Calculated properties

[MS-B86bl] scheelite-type UGeO4(001) surface, 11.0 Å thick layer (remark: doubtful): work function = 4.14 eV
[hybrid DFT (HSE06)] AuNb8(100) surface (space group I4/mmm), 19.3 Å thick layer: work function = 3.77 eV